Computed values

ordered Mg₀.₅Zn₀.₅Br₂ (P2/m) was studied in rev-vdW-DF2, where its V/N equals 26.0 Å³/atom.
Within SevenNet-0 (machine-learned potential), Pd2Ni2SiGe3 (Pm) (remark: without LO-TO splitting) is found to have a highest phonon wavenumber at q = 0 (without LO–TO splitting) of 351 cm^-1.